DFT results

Calculations on orthorhombic As2 Au1 Ba2 Cu1 (No. 38) with HSEsol yield a density of states within about 0.4 eV of the Fermi energy of 0.077 states/eV per atom.
With DFT-r2SCAN, we obtain for VNi5 (Cmmm) (remark: doubtful: the cells may be in different spin or electronic states, so their differences needn't come from the stated change) a density of states within about 0.4 eV of the Fermi energy of 1.085 states/eV per atom and a max. Γ phonon freq. (computed cell) of 300.4 cm-1.
Calculations on monoclinic Ca4 Ni3 Ru1 Zn2 (No. 8) with DFT-r2SCAN yield a density of states within about 0.4 eV of the Fermi energy of 0.587 states/eV per atom, a max. Γ phonon freq. (computed cell) of 227.2 cm-1 and a mixing energy relative to Ca2ZnNi2 and Ca2ZnRu2 in the Immm structure of 19.25 meV per atom.
With AM05, we obtain for monoclinic Hf2 In6 La1 Zn3 (No. 12) a density of states within about 0.4 eV of the Fermi energy of 0.375 states/eV per atom.
With r2SCAN+SOC, we obtain for monoclinic F8 In1 Pt2 (No. 12) (+3% biaxial strain in the (010) plane) a density of states within about 0.4 eV of the Fermi energy of 0.218 states/eV per atom.
With HISS, we obtain for trigonal Mo1 N6 Zr5 (No. 164) a density of states within about 0.4 eV of the Fermi energy of 0.353 states/eV per atom.
With BLYP, we obtain for orthorhombic Ag2 La1 Si2 (No. 69) a density of states within about 0.4 eV of the Fermi energy of 0.288 states/eV per atom.
With optB86b-vdW, we obtain for monoclinic Ir7 Ni1 Ta4 (No. 12) (+2% biaxial strain in the (001) plane, other dimensions held) a density of states within about 0.4 eV of the Fermi energy of 0.617 states/eV per atom.
Calculations on Zn3Al (Pm-3m) with DFT (LDA) yield a density of states within about 0.4 eV of the Fermi energy of 0.310 states/eV per atom.
With r2SCAN+rVV10, we obtain for tetragonal Ir1 Pt1 Ta1 Zn1 (No. 119) a density of states within about 0.4 eV of the Fermi energy of 0.290 states/eV per atom.
Calculations on MnP-type IrSi (Pnma) with DFT-HSE06 yield a density of states within about 0.4 eV of the Fermi energy of 0.226 states/eV per atom.
Calculations on orthorhombic Au4 Ba2 Ga4 Hf1 Zr1 (No. 44) with DFT-PBEsol yield a density of states within about 0.4 eV of the Fermi energy of 0.451 states/eV per atom, a Voigt–Reuss–Hill shear modulus of 38.77 GPa, a VRH Young's modulus of 100.3 GPa, a max. Γ phonon freq. (computed cell) of 218.8 cm-1, a mixing energy relative to BaHfAu2Ga2 and BaZrAu2Ga2 in the P-6m2 structure of -0.065 meV per atom and a VRH Poisson's ratio of 0.294.
Calculations on trigonal C1 Si11 (No. 156) with DFT-r2SCAN yield a density of states within about 0.4 eV of the Fermi energy of 0.060 states/eV per atom.
With HSE12, we obtain for trigonal N6 Ti2 V1 Zr3 (No. 164) (on the lattice of HfZr3Ti2N6) a density of states within about 0.4 eV of the Fermi energy of 0.349 states/eV per atom.
Calculations on HgSiTe (P3m1) with DFT-HSE06 yield a density of states within about 0.4 eV of the Fermi energy of 0.295 states/eV per atom.
Calculations on Sr4Ir4AlGaSi2 (I4mm) with DFT-HSE06 yield a density of states within about 0.4 eV of the Fermi energy of 0.411 states/eV per atom, a Voigt–Reuss–Hill shear modulus of 37.92 GPa, a VRH Young's modulus of 88.45 GPa, a max. Γ phonon freq. (computed cell) of 384.1 cm-1, a mixing energy relative to Sr2Ir2GaSi and Sr2Ir2AlSi in the P4mm structure of -0.468 meV per atom and a VRH Poisson's ratio of 0.166.
Calculations on triclinic Ba1 Ge1 Sr1 Te5 (No. 1) with MVS yield a density of states within about 0.4 eV of the Fermi energy of 0.086 states/eV per atom.
With DFT-r2SCAN, we obtain for tetragonal Mn1 Ti2 Tl1 (No. 123) a density of states within about 0.4 eV of the Fermi energy of 0.587 states/eV per atom and a max. Γ phonon freq. (computed cell) of 296.7 cm-1.
With DFT-r2SCAN, we obtain for hexagonal Al1 C2 Nb2 Ti1 (No. 194) a density of states within about 0.4 eV of the Fermi energy of 0.290 states/eV per atom.
With r2SCAN+rVV10, we obtain for TiAl3 (Fmmm) a density of states within about 0.4 eV of the Fermi energy of 0.428 states/eV per atom.
Calculations on HfVGa (P4/nmm) with DFT-r2SCAN yield a density of states within about 0.4 eV of the Fermi energy of 0.779 states/eV per atom.
Calculations on Ni2CuIn (P4/mmm) with optB86b-vdW yield a density of states within about 0.4 eV of the Fermi energy of 0.501 states/eV per atom.
With optB88-vdW, we obtain for monoclinic Bi1 In1 S2 (No. 12) (at 2 GPa) a density of states within about 0.4 eV of the Fermi energy of 0.135 states/eV per atom.
With MS-B86bl, we obtain for tetragonal Mg3 Ni6 W2 Zn1 (No. 107) a density of states within about 0.4 eV of the Fermi energy of 0.531 states/eV per atom and a mixing energy relative to WNi3Zn2 and WNi3Mg2 in the P4/mmm structure of -9.318 meV per atom.
Calculations on Sc2AgF8 (C2/m) with DFT-PBEsol yield a density of states within about 0.4 eV of the Fermi energy of 0.204 states/eV per atom, a Voigt–Reuss–Hill shear modulus of 31.80 GPa, a VRH Young's modulus of 83.68 GPa, a VRH Poisson's ratio of 0.316, an aggregate compressional wave velocity V_P of 5.315 km/s and a transverse wave speed c_T in a polycrystalline solid of 2.757 km/s.
With MS-B86bl, we obtain for tetragonal Al1 Ga1 Ge2 Ta8 (No. 89) a density of states within about 0.4 eV of the Fermi energy of 0.586 states/eV per atom and a mixing energy relative to Ta4AlGe and Ta4GaGe in the I422 structure of -0.455 meV per atom.
With DFT (LDA), we obtain for monoclinic Au2 C2 Fe1 Mn3 (No. 6) a density of states within about 0.4 eV of the Fermi energy of 0.670 states/eV per atom, a spin polarization ratio near the Fermi energy of -27.02 % and a largest single-site spin moment (m_max) of 2.481 Bohr magnetons.
With DFT (LDA), we obtain for tetragonal Cu4 In1 (No. 87) a density of states within about 0.4 eV of the Fermi energy of 0.296 states/eV per atom.
With vdW-DF-cx, we obtain for Cu2SnTe3 (Cm) a density of states within about 0.4 eV of the Fermi energy of 0.231 states/eV per atom.
With DFT-HSE06, we obtain for trigonal Ge4 Si1 Sn7 (No. 156) a density of states within about 0.4 eV of the Fermi energy of 0.062 states/eV per atom.
With DFT-r2SCAN, we obtain for Ni2InSn (P-6m2) a density of states within about 0.4 eV of the Fermi energy of 0.485 states/eV per atom and a max. Γ phonon freq. (computed cell) of 237.1 cm-1.
Calculations on FeB-type hafnium monosilicide with DFT-HSE06 yield a density of states within about 0.4 eV of the Fermi energy of 0.201 states/eV per atom.